First-principles data

| Formula | Space group | System | Method | Formation energy with respect to competing phases (PBEsol) [meV per atom] |
|---|---|---|---|---|
| HfZr2C3 | P-3m1 | compare: mixture | PBEsol against the same mixture relaxed again | 2 |
| LiCa2Si2 | C2/m | compare: mixture | PBEsol against the same mixture relaxed again | 35 |
| Y4Al2O9 | P21/c | compare: mixture | PBEsol against the same mixture relaxed again | 43 |
| thorium monosulfide | Fm-3m | compare: mixture | PBEsol against the same mixture relaxed again | -174 |
| K5Te3 | I4/m | compare: mixture | PBEsol against the same mixture relaxed again | -5 |
| Fe3B2 | P4/mbm | compare: mixture | PBEsol against the same mixture relaxed again | 55 |
| Ta4ZnB | P4/mcc | compare: mixture | PBEsol against the same mixture relaxed again | 11 |
| Ti3S | Cmcm | compare: mixture | PBEsol against the same mixture relaxed again | -16 |
| CsLaTe2 | R-3m | compare: mixture | PBEsol against the same mixture relaxed again | -79 |
| L21 Ni2TiIn | - | compare: mixture | PBEsol against the same mixture relaxed again | 21 |